DFT results

| Compound | Symmetry | System | Functional | Result |
|---|---|---|---|---|
| antimony telluride | R-3m | (0001) biaxial strain, ε∥ = -1.5%, ε⊥ = 0 | r²SCAN+rVV10 | energy relative to the unstrained cell 4.879 meV/atom; mean in-plane stress, positive in tension -1.572 GPa |
| B8N7P | Pm | [010] axis strained uniaxially by -1.6% | PET-MAD-S 1.6 (machine-learned potential) | energy relative to the unstrained cell 3.660 meV/atom; uniaxial stress, positive in tension -11.52 GPa |